DFT results

a free-standing (011) film of 3 cation layers cut from non-polar orthorhombic (Pbcn) Hf0.5Zr0.5O2, indexed on a 4.9 × 5.7 × 5.2 Å cell, Hf and Zr in alternate planes, bare by PBEsol on r2SCAN+rVV10 geometries (remark: not checked against measurements; it may have no barrier to the lower form; only metastable) => γ_surf (mean of both faces) 1.72 J m-2, energy above the bulk monoclinic (P21/c) polymorph 1512.4 meV per cation, unsigned vacuum potential jump ΔV_vac between opposite faces 0.41 eV
unsupported 5-cation-layer HfO2 (111) slab cleaved from the monoclinic P21/c phase, 2 × (O → 2 F) per face per cell, cell area 49 Å² by LDA on r2SCAN+rVV10 geometries (remark: not checked against measurements) => γ_surf (mean of both faces, relative to the crystal and free HF and H2O at 0 K) 0.17 J m-2, energy above the monoclinic bulk (space group P21/c), with HF and H2O referenced to the free molecules at 0 K 51.4 meV per cation, formation energy of the F-substituted slab from the clean slab and HF with loss of H2O, per O replaced by 2 F (negative if favourable) -2.236 eV, unsigned vacuum potential jump ΔV_vac between opposite faces 0.00 eV
unsupported (111) nanosheet comprising 5 cationic layers of orthorhombic Pca21-ZrO2, polar c axis, 46 Å² surface cell with 2 H2O adsorbed per face and 1 H⁺ moved from the P+ face to the P− face by PBEsol on r2SCAN+rVV10 geometries (remark: not checked against measurements) => γ_surf (mean of both faces, relative to the crystal and free H2O at 0 K) 0.28 J m-2, E − E_ref (ref.: bulk monoclinic P21/c with isolated H2O at 0 K) 133.5 meV per cation, bulk energy of the parent phase with respect to monoclinic P21/c bulk 52.3 meV per cation, H2O adsorption energy per cell relative to the bare film (negative = favorable) -5.751 eV